| Crystal | Case | Method | Remark | Result |
|---|---|---|---|---|
| H_i in a-Ga2O3 | 180-atom sample no. 7 | HSE06 hybrid DFT | a learned potential made the glass; the activation energy is too high, to judge by measurements | macroscopic migration barrier, highest saddle on the easiest long-range path minus deepest-site energy, q = +1 1.30 eV |
| oxygen vacancy in amorphous indium–gallium oxide (In:Ga atomic ratio 2:1) | 180-atom sample no. 2 | HSE06 hybrid DFT | a learned potential made the glass; not checked against measurements; the highest saddle's energy is only estimated | macroscopic migration barrier, highest saddle on the easiest long-range path minus deepest-site energy, q = +2 1.29 eV |
| H_i in a-InGaZnO4 | 168-atom sample no. 4 | DD-PBE0 | a learned potential made the glass; the activation energy is too high, to judge by measurements; the highest saddle's energy is only estimated | macroscopic migration barrier, highest saddle on the easiest long-range path minus deepest-site energy, q = +1 1.53 eV |
| an O vacancy in amorphous Ga-Zn oxide (Ga:Zn = 1:1) | 162-atom sample no. 8 | HSE06 (relaxed in HSE06) | a learned potential made the glass; not checked against measurements | macroscopic migration barrier, highest saddle on the easiest long-range path minus deepest-site energy, q = +2 2.32 eV |